{"formula": "KNbO3 perovskite", "case": "pseudomorphic (111) layer, equibiaxial strain -2%, crystal symmetry R3m", "xc": "r2SCAN+rVV10", "remark": "not checked against measurements", "average K bond length [Å]": 2.801, "smallest nearest-neighbor distance around K [Å]": 2.762, "effective CN of K atoms": 11.8, "largest deviation of K from its ideal lattice site [Å]": 0.09, "average Nb bond length [Å]": 1.964, "smallest nearest-neighbor distance around Nb [Å]": 1.898}